clean a-InGaZnO4 slab, Cl atom (bonded to Si, and to Zn of the surface) of intact adsorbed SiCl4, areal coverage of 0.86 per square nanometer by HSE06 ΔSCF on r²SCAN+rVV10 geometries (remark: not checked against measurements; one small patch, and a learned potential made the glass; at best metastable, as a reacted form is lower) → Cl 2p3/2 core-level shift (CLS) from the line of Cl bound to Si in gas-phase SiCl4 -1.08 eV
am-Al2O3 with a surface OH concentration of 7.2 per nm², Cl atom (in CH3Cl2Si; bonded to Si; one of 2 alike) of reacted SiMeCl3 (split into CH3Cl2Si (on O) and Cl (with no bond to the surface)), areal coverage of 0.90 per square nanometer by HSE06 ΔSCF on r²SCAN+rVV10 geometries (remark: not checked against measurements; one small patch, and a learned potential made the glass; the surface is metastable, as it has a lower form; other products may be lower) → core-level Cl 2p3/2 binding-energy shift (relative to Cl bonded to Si in gaseous SiMeCl3) -1.22 eV
bare W(110), Cl atom (in Cl3W; bonded to W, and to W of the surface) of reacted WCl5 (split into Cl3W (on W) and 2 × Cl (on W)), coverage 0.88 per nm² by RPBE ΔSCF on r²SCAN+rVV10 geometries (remark: not checked against measurements; other products may be lower) → Cl 2p3/2 core-electron binding energy shift (ΔCEBE) relative to Cl bound to H in an isolated HCl molecule once the adsorbate-free substrate's work function is added -3.60 eV
am-HfO2 with a surface OH concentration of 6.7 per nm², Cl atom (in Cl2HHfO; bonded to Hf; one of 2 alike) of the adsorbed product of the step O-HfCl3* + H2O → O-HfCl2(OH)* + HCl (earlier: HfCl4 binds at O-H and loses Cl as HCl), areal coverage of 0.84 per square nanometer by PBEsol ΔSCF on r²SCAN+rVV10 geometries (remark: not checked against measurements; one small patch, and a learned potential made the glass; the product may have lower forms) → Cl 2p3/2 core-level shift (CLS) from the line of Cl bound to Hf in gas-phase HfCl4 -2.81 eV
adsorbate-free Ru (0001) facet, Cl atom (in Cl4Ta; bonded to Ta, and to Ru of the surface; one of 3 alike) of the adsorbed product of the step TaCl5 → TaCl4* + Cl*, areal coverage of 0.99 per square nanometer by PBEsol ΔSCF on r²SCAN+rVV10 geometries (remark: not checked against measurements; the product may have lower forms) → ΔEB(Cl 2p3/2) vs. the mean for inequivalent Ta-bound Cl in TaCl5(g) after adding the work function Φ of the adsorbate-free surface -1.91 eV
adsorbate-free Co (0001) facet, Cl atom (bonded to 3 Co of the surface) of reacted MoO2Cl2 (split into ClMoO2 (on Co) and Cl (on Co)), areal coverage of 1.19 per square nanometer by RPBE ΔSCF on r²SCAN+rVV10 geometries (remark: not checked against measurements; other products may be lower) → Cl 2p3/2 core-electron binding energy shift (ΔCEBE) relative to Cl bound to Mo in an isolated MoO2Cl2 molecule once the adsorbate-free substrate's work function is added -3.01 eV
α-cristobalite SiO2(101) slab with single (Q3) silanols at a coverage of 4.9 nm⁻², Cl atom (in Cl3HTa; bonded to Ta; Cl-Ta 2.25 Å) of the adsorbed product of the step O-TaCl4* + SiH4 → O-TaHCl3* + SiH3Cl (earlier: TaCl5 binds at O-H and loses Cl as HCl), areal coverage of 0.61 per square nanometer by r²SCAN ΔSCF on r²SCAN+rVV10 geometries (remark: not checked against measurements; the product may have lower forms) → Cl 2p3/2 core-level shift vs. the mean of the non-equivalent Ta-bonded Cl sites in gaseous TaCl5 -0.28 eV, initial-state part of the Cl 2p3/2 shift (relative to Cl bonded to Ta in gaseous TaCl5, the mean over its unlike such atoms) 0.19 eV, final-state (screening) part of the Cl 2p3/2 shift (relative to Cl bonded to Ta in gaseous TaCl5, the mean over its unlike such atoms) -0.47 eV
0.25 ML O(fcc)/Ir(111)-(2×2), Cl atom (in CH3AlCl; bonded to Al) of reacted AlMe2Cl (split into CH3AlCl (on Ir and O) and CH3 (on O)), areal coverage of 0.98 per square nanometer by r²SCAN ΔSCF on r²SCAN+rVV10 geometries (remark: not checked against measurements; other products may be lower) → core-level Cl 2p3/2 binding-energy shift (relative to Cl bonded to Al in gaseous AlMe2Cl, after adding the adsorbate-free surface's work function) -1.23 eV, initial-state part of the Cl 2p3/2 shift (relative to Cl bonded to Al in gaseous AlMe2Cl, after adding the adsorbate-free surface's work function) 0.63 eV, final-state (screening) part of the Cl 2p3/2 shift (relative to Cl bonded to Al in gaseous AlMe2Cl, after adding the adsorbate-free surface's work function) -1.86 eV
bare Pnma-NiSi(010) (shortest cell edge along b), Cl atom (bonded to Si) of intact adsorbed SiCl4, areal coverage of 0.89 per square nanometer by r²SCAN ΔSCF on r²SCAN+rVV10 geometries (remark: not checked against measurements; the thin slab distorts; the surface is metastable, as it has a lower form; at best metastable, as a reacted form is lower; a charge-transfer final state, so the main line may lie higher) → Cl 2p3/2 core-electron binding energy shift (ΔCEBE) relative to Cl bound to Si in an isolated SiCl4 molecule once the adsorbate-free substrate's work function is added -2.44 eV, final-state component ΔE_final of the Cl 2p3/2 shift from Cl bonded to Si in SiCl4 gas, after addition of the work function of the surface without adsorbate -2.11 eV
clean (10-10) surface of AlN, Cl atom (bonded to Ti, and to Al of the surface; one of 4 alike) of intact adsorbed TiCl4, areal coverage of 1.08 per square nanometer by PBEsol ΔSCF on r²SCAN+rVV10 geometries (remark: not checked against measurements; partly dissociated, with a bond stretched by over 18%) → Cl 2p3/2 core-level shift (CLS) from the line of Cl bound to Ti in gas-phase TiCl4 -1.97 eV
bare CoSi2(111), ending in a Si-Co-Si trilayer, Cl atom (in Cl3Ta; bonded to Ta, and to Si of the surface) of reacted TaCl5 (split into Cl3Ta (on Co and Si), Cl (on Si) and Cl (on Co and Si)), coverage 0.91 per nm² by PBEsol ΔSCF on r²SCAN+rVV10 geometries (remark: not checked against measurements; other products may be lower) → ΔEB(Cl 2p3/2) vs. the mean for inequivalent Ta-bound Cl in TaCl5(g) after adding the work function Φ of the adsorbate-free surface -2.08 eV
clean (110) surface of RuAl, Cl atom (in ClSi; bonded to Si) of reacted Si2Cl6 (split into Cl3Si2 (on Ru) and 3 × Cl (on Al and Ru)), areal coverage of 1.00 per square nanometer by RPBE ΔSCF on r²SCAN+rVV10 geometries (remark: not checked against measurements; other products may be lower) → Cl 2p3/2 core-electron binding energy shift (ΔCEBE) relative to Cl bound to Si in an isolated Si2Cl6 molecule once the adsorbate-free substrate's work function is added -2.36 eV